optB88-vdW run on CrFeO₃ [#148] finished: largest atomic spin magnetic moment = 3.742 μ_B